{"formula": "Mg4ZnS5", "sg": "R3m, #160", "xc": "r²SCAN+rVV10", "enthalpy of formation [eV atom⁻¹]": -1.5}
{"formula": "TaNb4C4 (201) surface", "sg": "C2/m, #12", "xc": "r²SCAN+rVV10", "surface formation energy [J/m^2]": 2.5}
{"formula": "Y3Cu2", "sg": "P4/mbm, #127", "xc": "r²SCAN+rVV10", "atomic volume [Å^3/atom]": 23}
{"formula": "ZrCu4Si3", "sg": "P4/mmm, #123", "xc": "DFT-r2SCAN", "vF (rms) [10⁵ m/s]": 8.48, "plasma energy along the a direction [eV]": 5.79, "plasma frequency along the b axis [eV]": 5.79, "plasma frequency along the c axis [eV]": 3.59}
{"formula": "CuIr2Te4", "sg": "Fd-3m, #227", "xc": "DFT-HSE06", "calculated energy band gap [eV]": 0.0}
{"formula": "BiZnVO5", "sg": "P2_1/c, #14", "xc": "DFT-r2SCAN", "B0 [GPa]": 73}
{"formula": "BaAu2S2", "sg": "I4_1/amd, #141", "xc": "DFT-r2SCAN", "B0 [GPa]": 39}
{"formula": "Mg3Fe2O7", "sg": "Cmc2_1, #36", "case": "element: Mg", "xc": "harmonic phonons (r²SCAN+U, with PBEsol+U's Born charges)", "1D u_rms(Mg) at 0 K (r2SCAN+U) [Å]": 0.0527, "1D u_rms(Mg) at 298 K (r2SCAN+U) [Å]": 0.082}
{"formula": "Mg2GeSiAs4", "sg": "I-4", "xc": "r²SCAN+rVV10", "r2SCAN Boltzmann-transport lattice thermal conductivity κl along the best-conducting direction at 300 K [W/mK]": 16.49, "increase in lattice thermal conductivity on isotopic purification at 300 K (dispersion-corrected r2SCAN) [%]": 1.66}
{"formula": "gamma-gallium(II) selenide", "xc": "DFT-r2SCAN", "e-ph coupling parameter for 0.05 doped holes per atom using the r²SCAN functional": 0.218, "ω_log (r2SCAN, 0.05 holes/atom) [meV]": 12.0, "Tc (anisotropic, r2SCAN, 0.05 holes/atom) [K]": 0.0, "superconducting critical temperature Tc at a hole concentration of 0.05 per atom in r2SCAN [K]": 0.0}
{"formula": "RbCuO2", "sg": "Cmcm, #63", "xc": "AMSET without the carriers' screening of phonons (r²SCAN's bands fitted to HSE06's, with spin-orbit coupling)", "relative contribution of polar optical phonons to electron scattering in the pure crystal at 900 K [%]": 97, "n-type power factor anisotropy at 900 K (AMSET, best-axis peak over worst-axis value at the same doping)": 121.2, "maximum n-type power factor along the best axis at 900 K (AMSET) [μW/(cm K²)]": 14.6, "AMSET n-type conductivity at 900 K for n = 10¹⁹ cm⁻³ [S/cm]": 1, "μn from AMSET at 900 K and 10¹⁹ electrons/cm³ [cm² V⁻¹ s⁻¹]": 1}
{"formula": "PbSnTeSe", "sg": "R3m, #160", "xc": "r²SCAN+rVV10", "atomic volume [Å^3/atom]": 30}